Calculated properties

amorphous Hf0.54Si0.37Al0.09O1.955 by r2SCAN with HSE06's shift (remark: a learned potential made the glass) → calculated Tauc gap 5.89 eV, refractive index at 633 nm 1.828
amorphous Hf84Mg16 oxide by r2SCAN with HSE06's shift (remark: a learned potential made the glass) → calculated Tauc gap 5.52 eV, refractive index at 633 nm 2.057
amorphous Hf74La14Ti12 oxide by r2SCAN with HSE06's shift (remark: a learned potential made the glass) → calculated Tauc gap 4.45 eV, refractive index at 633 nm 2.105
amorphous Bi-Hf-Te-O (cation ratio Bi:Hf:Te = 44:28:28) by r2SCAN with HSE06's shift (remark: a learned potential made the glass) → calculated Tauc gap 3.50 eV, refractive index at 633 nm 2.245